| Formula | Space group | System | Method | Remark | Principal ⁹⁹Tc hyperfine value (smallest in size) [MHz] | Principal ⁹⁹Tc hyperfine value (middle in size) [MHz] | Principal ⁹⁹Tc hyperfine value (largest in size) [MHz] | Core-polarization part of the isotropic ⁹⁹Tc hyperfine coupling [MHz] |
|---|---|---|---|---|---|---|---|---|
| beta-Si3N4 | P63/m | Tc on Si's site, charge -2, spin 1/2, about C1 symmetry, nucleus: Tc with 5 N at 1.96 to 2.45 Å, part of the defect and with the most spin | HSE06 | transition-metal guests' couplings missed their lab check; the orbital term is left out, and may be large | -48.7 | -193 | -464 | -64.6 |
| monoclinic ZrO2 | P21/c | Tc on Zr's site, charge 0, spin 3/2, about C1 symmetry, nucleus: Tc with 6 O at 1.94 to 2.16 Å, part of the defect and with the most spin | HSE06 | transition-metal guests' couplings missed their lab check; the orbital term is left out, and may be large | -325 | -343 | -354 | -80.2 |